{"compound": "Pb₃SnO₄", "space_group": "No. 6", "method": "rev-vdW-DF2", "remark": "doubtful", "harmonic average of the effective mass of holes over crystal directions [m₀]": 1.059}
{"compound": "Cd5S4Se", "space_group": "R3m", "method": "GGA-PBE", "remark": "doubtful: it includes the strain energy of another functional's geometry", "formation enthalpy [eV atom⁻¹]": -0.67}
{"compound": "Mg₃H₄O₅", "space_group": "No. 164", "method": "PBE+D3(BJ)", "harmonic average of the effective mass of holes over crystal directions [m₀]": 1.226}
{"compound": "Mo₆PbSn", "space_group": "No. 200", "method": "SCAN", "remark": "doubtful: it includes the strain energy of another functional's geometry", "formation enthalpy [eV atom⁻¹]": 0.25}
{"compound": "TaIr₂Ag", "space_group": "No. 225", "method": "RPBE", "average Fermi velocity [10⁵ m/s]": 4.152}
{"compound": "TaW₇", "space_group": "No. 10", "system": "-0.75% strain applied along the [001] axis", "method": "EAM (force field)", "strain energy [meV per atom]": 1.057, "stress along the uniaxial loading direction (positive for tension) [GPa]": -2.820}
{"compound": "ordered GeSb₂Se₁.₅Te₂.₅", "space_group": "No. 160", "method": "rev-vdW-DF2", "formation enthalpy [eV atom⁻¹]": -0.16}
{"compound": "ordered HgSe₀.₅Te₀.₅", "space_group": "No. 160", "method": "GGA-PBEsol", "bulk modulus B0 [GPa]": 46}
{"compound": "W₃NbS₄Te₄", "space_group": "No. 156", "system": "under biaxial strain of +2.4% in the (0001) plane", "method": "PBE+D3(BJ)", "strain energy [meV per atom]": 14.14, "average of the two in-plane principal stresses (tension taken as positive) [GPa]": 4.576}
{"compound": "Sb₃Se₂", "space_group": "No. 113", "method": "GGA-PBEsol", "volume [Å³ per atom]": 28.7}
{"compound": "CaPbSe₂", "space_group": "No. 123", "method": "GGA-PBE", "a [Å]": 4.319, "unit-cell parameter c [Å]": 6.099, "theoretical density [g/cm3]": 5.914, "mean distance to the closest neighbouring atom [Å]": 3.049}
{"compound": "Hf₂AgCd", "space_group": "No. 99", "system": "under biaxial strain of +3% in the (001) plane", "method": "SCAN", "remark": "doubtful", "density of states within about 0.2 eV of the Fermi energy [states/eV per atom]": 0.259}
{"compound": "W2Pt", "space_group": "Fm-3m", "method": "DFT-LDA", "calculated band gap [eV]": 0.00}
{"compound": "ZrTe₂", "space_group": "No. 164", "system": "under biaxial strain of +0.5% in the (0001) plane", "method": "PBE+D3(BJ)", "density of states within about 0.2 eV of the Fermi energy [states/eV per atom]": 0.328, "average Fermi velocity [10⁵ m/s]": 5.266, "strain energy [meV per atom]": 0.252, "average of the two in-plane principal stresses (tension taken as positive) [GPa]": 0.428}
{"compound": "HfTaNb₂N₄", "space_group": "No. 10", "system": "under 2.5 GPa pressure", "method": "SCAN", "volume [Å³ per atom]": 10.7}
{"compound": "fcc Pd", "method": "GGA-PBEsol", "density of states within about 0.2 eV of the Fermi energy [states/eV per atom]": 2.127, "average Fermi velocity [10⁵ m/s]": 2.997, "G_VRH [GPa]": 53.14, "Hill-averaged Young's modulus [GPa]": 146.8, "C11 [GPa]": 246.3, "C12 [GPa]": 185.4, "observed": "shear modulus 46 GPa, Young's modulus 113 GPa (291 K), C11 227 GPa (single crystal), C12 177.1 GPa (single crystal, 293 K, ultrasonic)"}